Calculated properties

IrIn2 [No. 70] (+1.5% biaxial strain parallel to (001)) was studied in r2SCAN+SOC, where its D(E) averaged from about 0.4 eV below to about 0.4 eV above E_F equals 0.543 states/eV per atom.

Within OFR2, MgY2Ag [No. 99] is found to have a D(E) averaged from about 0.4 eV below to about 0.4 eV above E_F of 1.041 states/eV per atom.

LaCuNb2O7Cl [P4/mmm] was studied in PBEsol+SOC, where its D(E) averaged from about 0.4 eV below to about 0.4 eV above E_F equals 0.173 states/eV per atom, its maximum atom-resolved spin moment equals 0.321 Bohr magnetons and its maximum absolute local orbital moment equals 0.012 Bohr magnetons.

Ni2InSn3 [No. 132] was studied in r2SCAN meta-GGA, where its D(E) averaged from about 0.4 eV below to about 0.4 eV above E_F equals 0.339 states/eV per atom and its ΔE vs. Pn-3m order equals 5.863 meV per atom.

Mg3NbO4 [No. 65] was studied in revTPSS, where its D(E) averaged from about 0.4 eV below to about 0.4 eV above E_F equals 0.313 states/eV per atom.

ordered V3Te0.5Se0.5 [No. 143] (P = 12 GPa) was studied in vdW-DF3-opt2, where its D(E) averaged from about 0.4 eV below to about 0.4 eV above E_F equals 0.600 states/eV per atom.

Ba4Zr3Te10 [No. 139] was studied in r2SCAN meta-GGA, where its D(E) averaged from about 0.4 eV below to about 0.4 eV above E_F equals 0.189 states/eV per atom.

V2TaIr9 [P4/mmm] was studied in vdW-DF-cx, where its D(E) averaged from about 0.4 eV below to about 0.4 eV above E_F equals 0.593 states/eV per atom.

FeNi9Pd2 [No. 123] was studied in DFT-LDA, where its D(E) averaged from about 0.4 eV below to about 0.4 eV above E_F equals 1.286 states/eV per atom, its spin polarisation of the electronic states near the Fermi level equals -59.42 % and its maximum atom-resolved spin moment equals 2.787 Bohr magnetons.

Within r2SCAN+D3(BJ), NbS2 [P63/mmc] (-3% uniaxial strain along [11-20], other dimensions held) is found to have a D(E) averaged from about 0.4 eV below to about 0.4 eV above E_F of 0.549 states/eV per atom, an energy relative to the unstrained structure of 10.11 meV per atom and an applied uniaxial stress (σ > 0 for tension) of -6.032 GPa.

Within TM, Ta5VPt2 [P-4m2] (no spin) is found to have a D(E) averaged from about 0.4 eV below to about 0.4 eV above E_F of 1.034 states/eV per atom.

ordered Rh5Si0.5Ge2.5 [No. 6] was studied in r2SCAN+SOC, where its D(E) averaged from about 0.4 eV below to about 0.4 eV above E_F equals 0.495 states/eV per atom.

Within DFT-LDA, ScAuAl [No. 190] (+1.6% biaxial strain parallel to (10-10)) is found to have a D(E) averaged from about 0.4 eV below to about 0.4 eV above E_F of 0.494 states/eV per atom.

Within r2SCAN meta-GGA, CrPt9Ag2 [No. 123] (ferromagnetic (110) sheets with alternating magnetization) is found to have a D(E) averaged from about 0.4 eV below to about 0.4 eV above E_F of 0.911 states/eV per atom and a maximum atom-resolved spin moment of 3.191 Bohr magnetons.

Y4Hf2As5P [No. 8] (+2.4% [010] uniaxial strain) was studied in DFT (PBEsol), where its D(E) averaged from about 0.4 eV below to about 0.4 eV above E_F equals 0.288 states/eV per atom, its energy relative to the unstrained structure equals 5.077 meV per atom and its applied uniaxial stress (σ > 0 for tension) equals 3.158 GPa.

MgCu7S5Se3 [No. 156] was studied in r2SCAN meta-GGA, where its D(E) averaged from about 0.4 eV below to about 0.4 eV above E_F equals 0.760 states/eV per atom.

Within r2SCAN meta-GGA, Fe2TeS6 [P42/mnm] (at 10 GPa) is found to have a D(E) averaged from about 0.4 eV below to about 0.4 eV above E_F of 0.452 states/eV per atom, a spin polarisation of the electronic states near the Fermi level of -27.37 % and a maximum atom-resolved spin moment of 1.600 Bohr magnetons.

Within DFT-LDA, SnPt4S7Se3 [No. 156] (P = 6 GPa) is found to have a D(E) averaged from about 0.4 eV below to about 0.4 eV above E_F of 0.172 states/eV per atom.

Within r2SCAN meta-GGA, PtPdSb4 [No. 227] is found to have a D(E) averaged from about 0.4 eV below to about 0.4 eV above E_F of 0.326 states/eV per atom and a ΔE vs. P4/mmm order of 1.397 meV per atom.

Sr3CoZnO6 [No. 167] (ferromagnetic configuration) was studied in EV93, where its D(E) averaged from about 0.4 eV below to about 0.4 eV above E_F equals 0.326 states/eV per atom, its spin polarisation of the electronic states near the Fermi level equals -85.41 % and its maximum atom-resolved spin moment equals 0.747 Bohr magnetons.

Within r2SCAN meta-GGA, Fe4Co8In3Ga [Pm-3m] is found to have a D(E) averaged from about 0.4 eV below to about 0.4 eV above E_F of 0.620 states/eV per atom, a spin polarisation of the electronic states near the Fermi level of -40.31 % and a maximum atom-resolved spin moment of 3.081 Bohr magnetons.

Cu3AsSe4 [No. 42] was studied in HSE06 hybrid DFT, where its D(E) averaged from about 0.4 eV below to about 0.4 eV above E_F equals 0.111 states/eV per atom.

Within BEEF-vdW, Ti7In4 [No. 166] (+1% uniaxial deformation along [0001], cell otherwise fixed) is found to have a D(E) averaged from about 0.4 eV below to about 0.4 eV above E_F of 1.317 states/eV per atom and a spin polarisation of the electronic states near the Fermi level of -6.31 %.

W6CoPtNi4 [Amm2] (on the lattice of Fe6CoPtNi4) was studied in DFT (PBEsol), where its D(E) averaged from about 0.4 eV below to about 0.4 eV above E_F equals 0.635 states/eV per atom.